DFT results

optB88-vdW gives GeSe in #194 a D(E) averaged from about 0.2 eV below to about 0.2 eV above EF of 0.175 states/eV per atom and an average electron speed at the Fermi level of 4.029 10⁵ m/s. DFT (PBEsol) predicts that FeHf2PtSb2 in #122 (remark: doubtful) has an electron band mass of 1.83 m_e. B1WC predicts that Au2K2Te4Zr in #5 has a computed bandgap of 1.08 eV. DFT-LDA gives IrAl2 in Fm-3m (-1% uniaxial strain along [111]) a mean atomic volume of 16.3 Å³/atom. r2SCAN+rVV10 predicts that MoAl5 in R-3c has a formation energy per atom of -0.26 eV atom⁻¹. r2SCAN meta-GGA predicts that Ba2NiAg3Si2 in P3m1 (at 2 GPa) has a change in cell volume of -3.276 %. r2SCAN meta-GGA gives WTeO6 in P6/mmm a computed bandgap of 0.78 eV. optB88-vdW gives BaCa3Cu2Rh6 in #160 (-1.2% uniaxial strain along [0001]) a D(E) averaged from about 0.4 eV below to about 0.4 eV above EF of 0.939 states/eV per atom. r2SCAN meta-GGA gives GaS4Sb3Te2 in #8 a D(E) averaged from about 0.2 eV below to about 0.2 eV above EF of 0.258 states/eV per atom. PET-OMAD-S (machine-learned potential) predicts that Ga4Pd2Sc in #166 (-1% uniaxial strain along [11-20]) has an elastic strain energy of 0.531 meV/atom and a uniaxial stress (tension positive) of -0.969 GPa. SevenNet-l3i5 (machine-learned potential) gives Cd5NiO6 in #157 a mean atomic volume of 16.3 Å³/atom. SevenNet-0 (machine-learned potential) predicts that BaO8Se2Sr in #164 has an elastic stiffness constant C44 of 19.89 GPa, a ν_VRH of 0.351, a polycrystalline P-wave velocity of 4.123 km s⁻¹, a transverse sound velocity vt of the polycrystalline aggregate of 1.975 km s⁻¹ and a θD from elastic constants of 245.9 K.